{"compound": "Si(100)-(2×1) slab fully H-capped at the dimers, one H per dimer atom", "system": "etch step Cl2(g) → Cl (on a further Si) + Cl (on the site's own Si and its neighbour Si), with the surface's Si-Si (the named bond) parted (the first reaction of Cl2 near the Si-Si dimer bond of (*Si)2(*SiH)SiCl), lateral cell area of 1.18 nm²", "method": "RPBE//r²SCAN+rVV10", "remark": "r2SCAN+rVV10 missed its lab check on barriers; another bond may react more easily", "intrinsic activation energy (relative to the adsorbed reactant) [eV]": 0.52, "transition-state energy relative to the separated reactants [eV]": 0.64, "reverse barrier [eV]": 1.31, "overall barrier (largest rise from any state to a later one) [eV]": 0.64}